First-principles data

BaGeIrO6 (P312), at 300 K by DFT (r2SCAN) → lattice thermal conductivity κL 5.6 W/m·K, lattice thermal conductivity κ_pure of isotopically pure material 5.6 W/m·K, lattice thermal conductivity κL for 100 nm grains 4.0 W/m·K, lattice thermal diffusivity 2.6 mm²/s, constant-volume volumetric heat capacity ρc_v 2.14 MJ/(m³ K), mode-heat-capacity-weighted average anharmonic linewidth as a percentage of frequency 1.5
α-NiMoO4, 600 K by r²SCAN+U → phononic part of the thermal conductivity for heat flow along the crystallographic a axis 2.7 W/m·K, b-direction phonon thermal conductivity kph 2.4 W/m·K, lattice thermal conductivity along [001] 3.0 W/m·K
DyBi2O4Br (P4/mmm, #123), 300 K by DFT (r2SCAN) → lattice thermal conductivity κL 7.0 W/m·K, lattice thermal conductivity κ_pure of isotopically pure material 7.1 W/m·K, lattice thermal conductivity κL for 100 nm grains 4.9 W/m·K, lattice thermal diffusivity 3.4 mm²/s, constant-volume volumetric heat capacity ρc_v 2.04 MJ/(m³ K), mode-heat-capacity-weighted average anharmonic linewidth as a percentage of frequency 2.7
AlCr3VS8 (R3m), at 300 K by DFT (r2SCAN) → lattice thermal conductivity κL 8.1 W/m·K, lattice thermal conductivity κ_pure of isotopically pure material 8.2 W/m·K, lattice thermal conductivity κL for 100 nm grains 4.2 W/m·K, lattice thermal diffusivity 4.1 mm²/s, constant-volume volumetric heat capacity ρc_v 1.97 MJ/(m³ K), mode-heat-capacity-weighted average anharmonic linewidth as a percentage of frequency 0.88
CuInSiSe4 (I-4, #82), 300 K by r²SCAN+rVV10 → phononic part of the thermal conductivity for heat flow along the crystallographic a axis 4.4 W/m·K, b-direction phonon thermal conductivity kph 4.4 W/m·K, lattice thermal conductivity along [001] 6.2 W/m·K
CaGeSeO6 (P-31c), at 600 K by DFT (r2SCAN) → phononic part of the thermal conductivity for heat flow along the crystallographic a axis 7.8 W/m·K, b-direction phonon thermal conductivity kph 7.8 W/m·K, lattice thermal conductivity along [001] 3.2 W/m·K
FeAs4 (C2/m), at 600 K by DFT (r2SCAN) → lattice thermal conductivity κL 12 W/m·K, lattice thermal conductivity κ_pure of isotopically pure material 12 W/m·K, lattice thermal conductivity κL for 100 nm grains 7.8 W/m·K, lattice thermal diffusivity 5.2 mm²/s, constant-volume volumetric heat capacity ρc_v 2.24 MJ/(m³ K), mode-heat-capacity-weighted average anharmonic linewidth as a percentage of frequency 0.74
Ag2GeTeO6 (P-31c, #163), 600 K by DFT (r2SCAN) → phononic part of the thermal conductivity for heat flow along the crystallographic a axis 1.7 W/m·K, b-direction phonon thermal conductivity kph 1.7 W/m·K, lattice thermal conductivity along [001] 0.68 W/m·K
Cs8Ta6O19 (I4/m, #87), 300 K by DFT (r2SCAN) → lattice thermal conductivity κL 0.50 W/m·K, lattice thermal conductivity κ_pure of isotopically pure material 0.51 W/m·K, lattice thermal conductivity κL for 100 nm grains 0.46 W/m·K, lattice thermal diffusivity 0.32 mm²/s, constant-volume volumetric heat capacity ρc_v 1.59 MJ/(m³ K), mode-heat-capacity-weighted average anharmonic linewidth as a percentage of frequency 2.9
Mg2SnS4 (Pnma, #62), 600 K by DFT (r2SCAN) → phononic part of the thermal conductivity for heat flow along the crystallographic a axis 1.1 W/m·K, b-direction phonon thermal conductivity kph 1.5 W/m·K, lattice thermal conductivity along [001] 1.8 W/m·K
CaCuVTe3 (P21/m), at 300 K by r²SCAN+rVV10 → lattice thermal conductivity κL 1.1 W/m·K, lattice thermal conductivity κ_pure of isotopically pure material 1.2 W/m·K, lattice thermal conductivity κL for 100 nm grains 0.93 W/m·K, lattice thermal diffusivity 0.72 mm²/s, constant-volume volumetric heat capacity ρc_v 1.59 MJ/(m³ K), mode-heat-capacity-weighted average anharmonic linewidth as a percentage of frequency 4.1
CuAu-ordered CuAlSe2, 300 K by r²SCAN+rVV10 → lattice thermal conductivity κL 2.0 W/m·K, lattice thermal conductivity κ_pure of isotopically pure material 2.0 W/m·K, lattice thermal conductivity κL for 100 nm grains 1.6 W/m·K, lattice thermal diffusivity 1.1 mm²/s, constant-volume volumetric heat capacity ρc_v 1.81 MJ/(m³ K), mode-heat-capacity-weighted average anharmonic linewidth as a percentage of frequency 4.7